Calculated properties

[DFT (r2SCAN)] an N dangling bond (backed by two Si and one Ga) with added F near the interface of Si3N4 on the polar faces of GaN, 1.3 Å into the amorphous Si3N4 from interface 1, the Ga face, (0001), of GaN against Si3N4 (remark: one site in one model; the site was built around H, so may be tight; a lower structure may be missing; the passivant doesn't stay bonded at the defect; the defect moves or rebonds away from this site; not checked against measurements): passivation reaction energy relative to F2 molecules, with the Fermi level at GaN midgap (negative if exothermic) = -2.11 eV, reaction energy for defect + HF → passivated defect + 1/2 H2 (negative if exothermic), Fermi level at midgap of GaN = 0.71 eV